crystal & space group & case & method & remark & result \\
\hline
3C-SiC & F-43m, #216 & W_C, relaxed off-site W, interstitial–vacancy-like configuration, defect charge +4 & DFT-r2SCAN & - & distance from W to C (the 3 nearest C among the neighbors of W and of its starting site) 2.06 Å; stretching force constant between W and C (the 3 nearest C among the neighbors of W and of its starting site) 13.4 eV/Å²; distance from W to Si (the 3 nearest Si among the neighbors of W and of its starting site) 2.33 Å; stretching force constant between W and Si (the 3 nearest Si among the neighbors of W and of its starting site) 16.9 eV/Å²; distance from W to Si (the 4th nearest Si among the neighbors of W and of its starting site) 3.42 Å; stretching force constant between W and Si (the 4th nearest Si among the neighbors of W and of its starting site) -2.2 eV/Å² \\
C & Fd-3m, #227 & W_i, charge-neutral & DFT-HSE06 & from a small supercell, whose images affect the defect strongly & distance from W to C (the nearest C) 1.75 Å; stretching force constant between W and C (the nearest C) 51.7 eV/Å²; distance from W to C (the 2nd to 4th nearest C) 1.84 Å; stretching force constant between W and C (the 2nd to 4th nearest C) 41.0 eV/Å²; distance from W to C (the 5th nearest C) 1.97 Å; stretching force constant between W and C (the 5th nearest C) 23.0 eV/Å² \\